Simulation summary

r²SCAN predicts that the (100) surface of Zr3Sn2 [P4/mbm] has a surface energy per unit area of 1.57 J m-2.

r²SCAN gives orthorhombic ZrPdAl2 (170) [Cmcm] a surface energy per unit area of 1.77 J m-2.

RPBE predicts that tetragonal Pd8Ge (100) [I4/mmm] has a surface energy per unit area of 1.15 J m-2.

r²SCAN predicts that the (001) surface of Zn8GeSi7Sb16 [I-4] (remark: may be polar) has a surface energy per unit area of 0.69 J m-2.